DFT results

[r2SCAN+rVV10] PdNiGeSi (space group P21), Cu substituting for Ni, 1 in 8: density of electronic states g(E) within roughly 0.4 eV on either side of the Fermi level = 0.335 states/eV per atom
[optB86b-vdW] Mn3Co3Si2 (space group R-3m), Cu substituting for Co (next to 1 Co, 3 Mn and 4 Si), 16.7% Cu: density of electronic states g(E) within roughly 0.4 eV on either side of the Fermi level = 1.066 states/eV per atom, spin polarization near E_F = -10.18 %, net magnetic moment of the simulation cell (spin only) = 19.51 μ_B, largest atomic spin magnetic moment = 2.825 μ_B